Q: What does r²SCAN+DMFT at 600 K with J = 0.3 eV and a fixed double counting, paramagnetic, with an assumed rate for phonons give for MnSb3 (Im-3) (j: 0.3, double counting: fixed, bands: r2scan, kelvin: 600)?
A: The paramagnet's resistivity at 600 K by DMFT is 405 μΩ cm and the paramagnet's Seebeck coefficient at 600 K by DMFT is 7.2 μV/K.